First-principles data

4H-carborundum (P63mc, #186), complex formed by Mg replacing Si and a C antisite on the Si site, 4H polytype, charge 0, spin 1, on the hexagonal site of Si and the quasi-cubic site of Si, about C1 symmetry, nucleus: Si with 4 C at 1.85 to 1.88 Å, 1.85 Å from the atom with the most spin
functional: DD-PBE0 on HSE06 geometries
remark: the ground state is unsure; the isotropic part lacks core polarization
²⁹Si Fermi contact term: 25.3 MHz
anisotropic ²⁹Si hyperfine constant b (A∥ = a + 2b): 0.42 MHz

Si (elemental silicon), substitutional Cl, charge 0, spin 1/2, about C1 symmetry, nucleus: Si with 3 Si at 2.30 to 2.31 Å, 4.35 Å from the atom with the most spin
functional: PBEsol on HSE06 geometries
remark: may be spin-contaminated; rough, as it's sensitive to the k-mesh; the isotropic part lacks core polarization
²⁹Si Fermi contact term: -50.9 MHz
anisotropic ²⁹Si hyperfine constant b (A∥ = a + 2b): -11.5 MHz